Computed values

| crystal | system | functional | remark | result |
|---|---|---|---|---|
| an NbOI2-type monolayer of NbOBr2 | at -2% biaxial strain, relaxed from a polar start | PBEsol | not checked against measurements; it has no polar well | lattice constant along the metal-oxygen chain axis 3.786 Å; lattice constant along the halogen-bridged axis 6.826 Å; separation of the two outermost atomic planes 4.20 Å; metal dimerization (long minus short metal-metal distance across the halogen bridges) 0.912 Å; 2D stress along the metal-oxygen chain axis (positive if tensile) -3.21 N/m; 2D stress along the halogen-bridged axis (positive if tensile) -1.44 N/m |
| the gas-phase reaction InH2(OEt) → InH(OEt) + H | - | a collision-limit estimate on r2SCAN-D4//PBE0-D3(BJ) | not checked against measurements | upper-limit estimate of log10(k∞ / s⁻¹) at T = 200 °C -14.0; upper-limit estimate of log10(k∞ / s⁻¹) at T = 300 °C -8.7; upper-limit estimate of log10(k∞ / s⁻¹) at T = 400 °C -4.9 |